Calculated properties

Cr₂MnO₈ (P3̄)
functional: r2SCAN+U+rVV10
mh* (ab plane): 5.9 mₑ
m*h,∥c: 3.2 mₑ

MgAl2(AsO4)2(OH)2·8H2O (P-1)
functional: DFT (r2SCAN)
hole effective mass mh* at 12° from [100]: 3.5 mₑ
mh* (9° from b): 7.8 mₑ
effective hole mass along a direction tilted 4° from the normal to the a–b plane: 27 mₑ

C10H14Br2Ru (P-1)
functional: r2SCAN+rVV10
hole eff. mass (13° from [110]): 11 mₑ
hole eff. mass (15° from [11̄1]): 23 mₑ
hole eff. mass (7° from [11̄1̄]): 34 mₑ

Ca2MgMoO6 (C2/m)
functional: DFT (r2SCAN)
m*h,∥c: 1.5 mₑ
hole mass along the b-axis: 1.6 mₑ
effective mass of holes normal to the (100) plane: 14 mₑ

O₉Ti₃Y₂ (Pnma)
functional: DFT (r2SCAN)
m*h,∥c: 1.3 mₑ
a-axis hole effective mass: 14 mₑ
hole mass along the b-axis: 16 mₑ

langasite-type Ga₅GeLa₃O₁₄
functional: DFT (r2SCAN)
mh* (ab plane): 4.2 mₑ
m*h,∥c: 4.9 mₑ

CaPa₂Se₆ (C2/m)
functional: r2SCAN+rVV10
hole eff. mass (11° from [101]): 0.87 mₑ
hole mass along the b-axis: 1.2 mₑ
hole eff. mass (10° from [101̄]): 4.0 mₑ

Ba₄Fe₂MoO₁₂W (C2)
functional: r2SCAN+U
m*h,∥c: 9.2 mₑ
hole mass along the b-axis: 20 mₑ

C₁₈H₁₄BrNO₂ (P1̄)
functional: r2SCAN+rVV10
hole eff. mass (10° from [111]): 6.7 mₑ
hole eff. mass (29° from [101̄]): 7.6 mₑ

As₂O₇VZn (P2₁/c)
functional: r2SCAN+U
a-axis hole effective mass: 4.1 mₑ
hole mass along the b-axis: 33 mₑ

LiSO3Cl (C2/m)
functional: r2SCAN+rVV10
hole eff. mass (15° from [101̄]): 2.8 mₑ
hole mass along the b-axis: 4.0 mₑ
hole eff. mass (7° from [101]): 24 mₑ

FeS₂ (C2/m)
functional: DFT (r2SCAN)
hole eff. mass (3° from c): 0.70 mₑ
hole mass along the b-axis: 1.7 mₑ
mh* (3° from a*): 3.7 mₑ

Mg₂Na₃O₆Ta (C2/m)
functional: DFT (r2SCAN)
a-axis hole effective mass: 1.8 mₑ
hole mass along the b-axis: 2.0 mₑ
effective mass of holes along c*: 9.1 mₑ

AgBa₂GaSe₅ (Cmc2₁)
functional: r2SCAN+rVV10
a-axis hole effective mass: 0.26 mₑ
m*h,∥c: 0.70 mₑ
hole mass along the b-axis: 23 mₑ

F₁₁NaZnZr₂ (C2/m)
functional: DFT (r2SCAN)
hole mass along the b-axis: 1.2 mₑ
m*h,∥c: 27 mₑ

Br₈Cd₂CsNp (P3̄)
functional: r2SCAN+rVV10
m*h,∥c: 14 mₑ